DFT results

r2SCAN+rVV10 predicts that the reaction N-Ti(NH2)2(NMe2)* + NH3 → N-Ti(NH2)3* + HNMe2 (co-reactant's ligand exchange; following N-H* + Ti(NMe2)4 → N-Ti(NMe2)3* + HNMe2 and then N-Ti(NMe2)3* + NH3 → N-Ti(NH2)(NMe2)2* + HNMe2 and then N-Ti(NH2)(NMe2)2* + NH3 → N-Ti(NH2)2(NMe2)* + HNMe2; the grafted Ti is bonded to one NH of the surface) on (0001) surface of β-Si3N4 covered with NH2 (6.0 nm⁻²) and NH (6.0 nm⁻²) (slab area 1.50 nm² per cell) has a zero-point correction to the activation barrier (from the adsorbed state) of -0.16 eV, a zero-point correction to the transition-state energy (relative to the separated reactants) of -0.05 eV, a zero-point correction to the adsorption energy before reaction of 0.11 eV and a zero-point correction to the reaction energy (from the separated reactants to the separated products) of 0.07 eV.
r2SCAN meta-GGA gives a Zn atom (bonded to 4 O; 3.67 Å from the defect) at an O vacancy (charge +2; the missing O was bonded to 1 Ga and 3 Zn; nearest metals Zn at 2.1 Å, Ga at 2.3 Å, Zn at 2.5 Å, Zn at 2.7 Å and Zn at 2.9 Å) in amorphous Ga-Zn oxide (Ga:Zn = 1:2) (remark: not checked against measurements; a learned potential made the glass; includes a lasting rearrangement of the glass; without the cell's charged background, about 0.2 eV higher per unit of positive charge; with the core hole its sign may differ) an initial-state Zn 1s binding-energy shift (relative to its element's mean in the defect-free film) of 0.49 eV and an initial-state Zn 1s binding-energy shift (relative to the same atom without the defect) of 0.22 eV.
r2SCAN+rVV10 predicts that the ligand transfer F* + Htfac → tfac* + HF (tfac = trifluoroacetylacetonate), which hands tfac to a top Li atom (originally bonded to 5 F) on LiF surface with (100) orientation (1.18 nm^2 surface supercell) (remark: the saddle may be that of another motion) has a zero-point correction to the activation barrier (from the adsorbed state) of -0.01 eV and a zero-point correction to the transition-state energy (relative to the separated reactants) of -0.01 eV.
HISS predicts that Ga replacing Hf near the interface of an amorphous HfO2 layer on amorphous In3GaZn2O8 (at a depth of 1.9 Å in amorphous HfO2 from interface 1, 8-fold coordinated by O) (remark: one site in one model; a metastable level in HSE06; includes a wider rearrangement of the stack; involves a charge at which the stack's own anions bond to each other; not converged with the cell's size; the same calculation in HSE06 missed its lab check) has a transition level above valence band of amorphous In3GaZn2O8 (+1/0) of 2.57 eV.
RPBE//r2SCAN+rVV10 predicts that the reaction Ga* + 3 F* + 2 Htfac(g) → Ga vacancy + GaF(tfac)2(g) + 2 HF(g) (tfac = trifluoroacetylacetonate) at a top Ga atom (originally bonded to 5 F) on 5-fold site on the GaF3(01-12) surface (2.01 nm^2 surface supercell) (remark: r2SCAN+rVV10 missed its lab check on which materials etch) has an overall reaction energy per atom removed of 1.91 eV.
HSE06 ΔSCF predicts that an In atom (bonded to 6 O at 2.13 to 2.31 Å; bonded to the added O; 0.7 Å into the amorphous InGaZn4O7 from the interface) at interstitial O (charge 0; 1.4 Å into the amorphous Al2O3 from the interface) in a stack of amorphous InGaZn4O7 capped with amorphous Al2O3 (remark: atoms' shifts narrowly missed their lab check; one small model of the interface; includes a wider rearrangement of the stack; atoms move off their sites) has a core-level In 3d binding-energy shift (relative to the same atom without the defect) of -0.03 eV.
PBEsol at r2SCAN's lattice predicts that an O–Be defect pair (O_As–Be_Ga) in zinc-blende GaAs [F-43m] (defect charge 0, point group C3v) has a mean distance from O to 3 Ga neighbours (for the defect's O, 64-site cell, one k-point) of 2.011 Å and a mean distance from Be to 3 As neighbours (for the defect's Be, 64-site cell, one k-point) of 2.208 Å.
HSE06 on r2SCAN geometries predicts that an O atom (bonded to 2 Ga and 1 Zn; 2.48 Å from the defect) at an O vacancy with one H 4.3 Å away (charge +1; as H on metal; the missing O was bonded to 3 Ga and 1 Zn; the metals nearest to the vacant site are Ga at 2.1 Å, Zn at 2.2 Å, Ga at 2.4 Å, Ga at 2.5 Å and Ga at 3.1 Å) in InGaZnO4 in a low-density amorphous state at 5.53 g/cm³ (remark: such values missed their lab check; a learned potential made the glass; the structure isn't a minimum in HSE06) has a quadrupole coupling C_Q of ¹⁷O of 5.63 MHz.